{"formula": "Mg₂Ti₃", "sg": "R3̄m, No. 166", "xc": "DFT-LDA", "magnetization M [μ_B/atom]": 0.35}
{"formula": "NiSiGe", "sg": "F4̄3m, No. 216", "case": "using the NiAlGe cell parameters", "xc": "optB88-vdW", "magnetization M [μ_B/atom]": 0.00}
{"formula": "PtNi", "sg": "R3̄m, No. 166", "experiment": "PtNi (disordered, Fm-3m): saturation moment per atom = 0.25 μB (disordered, vibrating sample magnetometer)", "xc": "DFT (r2SCAN)", "magnetization M [μ_B/atom]": 0.56}
{"formula": "wolframite-type nickel molybdate", "sg": "P2/c, No. 13", "xc": "TASK", "remark": "not the ground state", "magnetization M [μ_B/atom]": 0.33}
{"formula": "FeN₄ (iron tetranitride)", "sg": "P1̄, No. 2", "case": "biaxially strained by -3% in the (001) plane", "xc": "hybrid DFT (HSE06)", "magnetization M [μ_B/atom]": 0.00}
{"formula": "RuMn₅", "sg": "Cmmm, No. 65", "xc": "vdW-DF", "remark": "doubtful: the run may have ended in a false, metastable or unconverged electronic or spin state", "magnetization M [μ_B/atom]": 0.08}
{"formula": "Ir₃CoNb₂", "sg": "R3̄m, No. 166", "xc": "MS-PBEl", "magnetization M [μ_B/atom]": 0.22}
{"formula": "CrCuTe4", "sg": "P2/m", "case": "-3% biaxial strain in the (100) plane", "xc": "DFT (PBEsol)", "magnetization M [μ_B/atom]": 0.39}